We ran r²SCAN on Na5As2H [R3m] and found that its ΔHf is -0.47 eV/atom. We ran r2SCANh on ordered Mg0.5Hg0.5O [R-3m] and found that its ΔHf is -1.68 eV/atom. When HfTc2Sb [Fm-3m] is calculated with r²SCAN, the ΔHf is -0.36 eV/atom. We ran r2SCAN+rVV10 on ordered PdGe0.5Si0.5Se [Pc] and found that its ΔHf is -0.46 eV/atom. When Ti2PbC [P6_3/mmc] is calculated with r²SCAN, the ΔHf is -0.68 eV/atom. We ran r²SCAN on Rb2SiH6 [Fm-3m] and found that its ΔHf is -0.26 eV/atom. When CaMgAl [Imma] is calculated with r²SCAN, the ΔHf is -0.21 eV/atom. We ran r²SCAN on Sc3FeC4 [Immm] and found that its ΔHf is -0.50 eV/atom. When MgZrIr2 [P4/mmm] is calculated with r²SCAN, the ΔHf is -0.80 eV/atom. When HfCuGe2 [P4/nmm] is calculated with r²SCAN, the ΔHf is -0.41 eV/atom. When Ba4Mo5O15 [P4/m] is calculated with GGA-PBEsol, the ΔHf is -2.47 eV/atom. When CrP2 [C2/m] is calculated with r²SCAN, the ΔHf is -0.35 eV/atom.